{"compound": "Nb2VRu9", "space_group": "P4/mmm, tetragonal", "method": "r2SCAN meta-GGA", "mean Bader charge (Nb) [e]": 1.36, "mean Bader charge (V) [e]": 1.19, "mean Bader charge (Ru) [e]": -0.43}
{"compound": "Rb3LuF6", "space_group": "C2/m, monoclinic", "method": "r2SCAN shifted to the HSE06 gap", "onset of direct absorption at 1 per μm [eV]": 8.24, "computed onset above band gap [eV]": 0.21, "onset of direct absorption at 10 per μm [eV]": 10.34, "direct absorption at 589 nm [per μm]": 0.00, "efficiency of an ideal solar cell 0.5 μm thick by direct absorption [%]": 0.0}
{"compound": "GdCo2SiP", "space_group": "I4mm, tetragonal", "method": "r2SCAN meta-GGA", "volume [Å³ per atom]": 14.3}
{"compound": "BaF3", "space_group": "P21/m", "method": "r2SCAN meta-GGA", "volume [Å³ per atom]": 15.4}
{"compound": "Y6Pd5Zn", "space_group": "Cmmm, orthorhombic", "method": "r2SCAN meta-GGA", "interband ε2 (3 eV)": 5.5, "interband ε2 (5 eV)": 11}
{"compound": "beta-Ba2TiO4", "method": "r2SCAN meta-GGA", "elastic constant (C11) [GPa]": 105, "elastic constant (C12) [GPa]": 44.4, "elastic constant (C13) [GPa]": 47.3, "elastic constant (C22) [GPa]": 140, "elastic constant (C23) [GPa]": 45.3, "elastic constant (C33) [GPa]": 113}
{"compound": "Ti2PtGa", "space_group": "P4/mmm", "method": "r2SCAN meta-GGA", "absorption of a small sphere in water (400 to 700 nm) [μm²/μm³]": 17, "absorption of a small sphere in water (700 to 1350 nm) [μm²/μm³]": 5.5}
{"compound": "La3YAg4", "space_group": "P4/mmm, tetragonal", "method": "r2SCAN meta-GGA", "volume [Å³ per atom]": 26.7}
{"compound": "K2Mn2C12O12·2H2O", "space_group": "P21/c", "method": "r2SCAN+rVV10", "energy above hull [meV/atom]": 127, "cohesive energy [eV/atom]": 5.57, "density [g/cm³]": 2.52}
{"compound": "C20H15ClN2O", "space_group": "P-1, triclinic", "method": "r2SCAN with spin–orbit coupling", "valence spin splitting [meV]": 0.00, "valence spin splitting coefficient α [eV Å]": 0.00, "conduction spin splitting [meV]": 0.00, "conduction spin splitting coefficient α [eV Å]": 0.00}
{"compound": "Ba2ThTcO6", "space_group": "Fm-3m, cubic", "method": "r2SCAN shifted to the HSE06 gap", "onset of direct absorption at 10 per μm [eV]": 3.59, "direct absorption at 589 nm [per μm]": 0.00, "efficiency of an ideal solar cell 0.5 μm thick by direct absorption [%]": 0.9}
{"compound": "Tl3Cr2SbSe6", "space_group": "C2/m", "method": "r2SCAN+rVV10", "states at the Fermi level [per eV per atom]": 0.081}
{"compound": "BaY4Si3O13", "space_group": "P63, hexagonal", "method": "r2SCAN meta-GGA", "computed least direct gap [eV]": 5.19}
{"compound": "Li2PdF6", "space_group": "P42/mnm, tetragonal", "method": "r2SCAN meta-GGA", "electron effective mass [electron masses]": 2.80}
{"compound": "Ba4SbOTe", "space_group": "Cmcm", "system": "121Sb Mössbauer spectrum", "method": "r2SCAN+rVV10", "isomer shift against InSb (Sb) [mm/s]": 1.29, "quadrupole coupling (Sb) [mm/s]": -1.90, "field gradient Vzz (Sb) [×10²¹ V/m²]": 4.34, "field gradient's asymmetry (Sb)": 0.77}
{"compound": "C14H22N2Sn", "space_group": "Cmcm, orthorhombic", "method": "r2SCAN+rVV10", "electrons per atom (filled shells, N 2p)": 3.7, "band centre from the valence band top (filled shells, N 2p) [eV]": -4.93, "electrons per atom (filled shells, H 1s)": 0.6, "band centre from the valence band top (filled shells, H 1s) [eV]": -6.30, "electrons per atom (filled shells, Sn 5s)": 1.7, "band centre from the valence band top (filled shells, Sn 5s) [eV]": -5.10}
{"compound": "Zr2Se", "space_group": "C2/m, monoclinic", "method": "r2SCAN meta-GGA", "interband ε2 (0.5 eV)": 52, "interband ε2 (0.75 eV)": 29, "interband ε2 (1 eV)": 27, "interband ε2 (1.25 eV)": 22, "interband ε2 (1.5 eV)": 18, "interband ε2 (2 eV)": 15}
{"compound": "Ag2InPaI8", "space_group": "P-1, triclinic", "method": "r2SCAN+rVV10", "electrons per atom (filled shells, Ag 4d)": 9.9, "band centre from the valence band top (filled shells, Ag 4d) [eV]": -3.38, "electrons per atom (filled shells, In 5s)": 1.9, "band centre from the valence band top (filled shells, In 5s) [eV]": -2.91, "electrons per atom (filled shells, In 5p)": 1.1, "electrons per atom (filled shells, Pa 6d)": 2.8}
{"compound": "Pb4SnF10", "space_group": "R-3m", "method": "r2SCAN meta-GGA", "electron effective mass [electron masses]": 0.76}
{"compound": "Nb2MoIr", "space_group": "P4/mmm, tetragonal", "method": "r2SCAN meta-GGA", "field gradient Vzz (Nb) [×10²¹ V/m²]": -0.68, "field gradient's asymmetry (Nb)": 0.87, "quadrupole coupling size (Nb) [MHz]": 5.24, "highest NQR line (Nb) [MHz]": 0.818, "field gradient Vzz (Mo) [×10²¹ V/m²]": -5.82, "field gradient's asymmetry (Mo)": 0.00}
{"compound": "CoAu3Zn4", "space_group": "P4/mmm, tetragonal", "method": "r2SCAN meta-GGA", "volume [Å³ per atom]": 14.8}
{"compound": "Hf5GaSn3", "space_group": "P63/mcm, hexagonal", "method": "r2SCAN meta-GGA", "states at the Fermi level per eV per atom of its element (Hf 5d)": 0.76, "states at the Fermi level per eV per atom of its element (Ga 4s)": 0.009, "states at the Fermi level per eV per atom of its element (Ga 4p)": 0.29, "states at the Fermi level per eV per atom of its element (Sn 5s)": 0.009, "states at the Fermi level per eV per atom of its element (Sn 5p)": 0.12}
{"compound": "WAl4", "space_group": "Cm, monoclinic", "method": "r2SCAN meta-GGA", "states at Fermi level with spin-orbit coupling [per eV per atom]": 0.31, "cohesive energy with spin-orbit coupling [eV/atom]": 4.54}
{"compound": "Sc3Au", "space_group": "Immm, orthorhombic", "method": "r2SCAN meta-GGA", "states at the Fermi level per eV per atom of its element (Sc 3d)": 0.74, "states at the Fermi level per eV per atom of its element (Au 5d)": 0.077}